Calculations on Mg-substituted ZnS in the rocksalt structure (Mg cation-site fraction 33.3%) (fully relaxed, single Zn32Mg16S48 SQS) with r2SCAN+rVV10 (remark: not checked against measurements) yield a unit-cell dimension a of 5.096 Å.
With PBEsol, we obtain for polar orthorhombic HfO2 (space group Pca2_1) with 3.12% of the cations replaced by Sr and 3.12% by W (fully relaxed, single Hf30SrWO64 SQS) (remark: not checked against measurements) a unit-cell dimension a of 5.241 Å, a b-axis length of 5.032 Å and a cell length c of 5.059 Å.
Calculations on layered hexagonal (held flat) AlN with Zr on 6.25% of the cation sites and compensating vacancies on 2.08% of the cation sites (clamped to the wurtzite phase's (0001) plane at +1% biaxial strain, one quasi-random Al44Zr3N48 cell) with LDA (remark: not checked against measurements) yield a unit-cell dimension a of 3.165 Å and a cell length c of 4.335 Å.
Calculations on zinc blende Zn0.67Mg0.33O with uncompensated vacancies on 4.17% of the O sites (fully relaxed, single Zn32Mg16O46 SQS) with PBEsol (remark: not checked against measurements) yield a unit-cell dimension a of 4.525 Å.